Computed values

tetragonal Br<sub>4</sub>Cs<sub>2</sub>I<sub>2</sub>Te in I4/mmm, #139 / GGA-PBEsol (remark: without LO-TO splitting) / top zone-centre optical mode: 188 cm⁻¹
rhombohedral Ca<sub>2</sub>HgS<sub>4</sub>Zn in R3m, #160 / HSE / calculated smallest direct gap: 1.938 eV